Formula  Symmetry  Functional  Shear elastic modulus [GPa]  Tensile modulus [GPa]
cubic CaCr2O4  Fd-3m  r²SCAN+U  46  125
monoclinic SiTeS  P2_1/c  r²SCAN+rVV10  11  28
orthorhombic Sc2BiS  Pnma  r²SCAN  48  119
rhombohedral Cu3ScSe3  R-3  r²SCAN+rVV10  34  89
PrCoB  P4/nmm  r²SCAN+rVV10  44  108
hexagonal Sc4SbTe3  P6_3/mmc  r²SCAN+rVV10  41  103
monoclinic FePdSb6  C2/m  r²SCAN  56  138
TmFe2B2  I4/mmm  r²SCAN  101  258
cubic LaY3O6  Ia-3  r²SCAN+rVV10  59  155
tetragonal LaPt2Al2  I4/mmm  r²SCAN  23  64
triclinic AlI3Cl6  P-1  r²SCAN  1  4
tetragonal LaPd2P2  I4/mmm  r²SCAN  57  151
Ni2In-type Zr2Al  -  r²SCAN  59  149
orthorhombic CdV2O6  Pnma  r²SCAN  37  100
Y4MgN3  P63/mmc  r²SCAN  54  137
AuCu3-type GdSn3  -  r²SCAN  20  54